We ran r²SCAN on orthorhombic Co5Ge in Cmmm, no. 65 and found that its average volume per atom is 11.3 Å^3/atom.